{"formula": "F-terminated m-HfO2(-111) (18.3 F nm⁻²)", "case": "reaction Hf(Me2amd)2* + 2 F* → Hf vacancy + HfF2(Me2amd)2(g) (Me2amd = N,N'-dimethylacetamidinate) at a top Hf atom (originally bonded to 6 F; already out on the surface, 6.3 Å from its lattice site), 1.31 nm² cell of a rebuilt version of the surface", "xc": "HSE06-D3(BJ)//r2SCAN+rVV10", "remark": "not checked against measurements; includes a rearrangement of the surface; the surface has many rebuilt forms, and lower ones may exist; the surface is metastable, as it has a lower form", "energy required for desorption of the etch product [eV]": 3.96}